Computed values

PBEsol gives Rh5B4 (P63/mmc) (at 6 GPa) a calculated band gap of 0.00 eV.
HSE06@PBE gives a nanosheet of In2GaSe3 (uniaxially strained by +1% along a shortest lattice vector) a calculated band gap of 2.34 eV.
PBE predicts that HfZrO4 (P2_1) (+0.8% (100) biaxial strain) has a calculated band gap of 3.71 eV.
HSE06@PBE predicts that a nanosheet of MoSe2 has a calculated band gap of 1.89 eV.
LDA gives ZrHfSiGe (Pmm2) (cell parameters taken from ZrVSiGe) a calculated band gap of 0.00 eV.
r²SCAN gives InGaNAs (P3m1) a calculated band gap of 0.00 eV.
LDA predicts that HfZrS4 (Cmmm) has a calculated band gap of 0.19 eV.
GW (G₀W₀@PBE) gives beta-SrBr2 a calculated band gap of 6.19 eV.